| Compound | System | Functional | Remark | log10 of the rate constant from the adsorbed state in s⁻¹ at 250 °C |
|---|---|---|---|---|
| amorphous SiO$_2$ with 4.1 OH per 100 Å² of surface | reaction Mo(MeCp)(CO)2(NO) → Mo(MeCp)(CO)(NO)* + CO (Mo(MeCp)(CO)2(NO) = dicarbonyl(methylcyclopentadienyl)(nitrosyl)molybdenum) at a full inhibitor layer of bis(dimethylamino)dimethylsilane (bound by SiMe2(NMe2)2 + H* → SiC4H12N* + C2H7N; 2.1 per nm²), less one molecule per cell,, lateral cell area 1.45 nm², under 10 Pa of gas | transition-state theory on optB88-vdW//r2SCAN+rVV10 | not checked against measurements; one patch of a glass that a learned potential made; the reference layer relaxed to a lower form; the slab has a lower form; with estimated vibrations | -7.4 |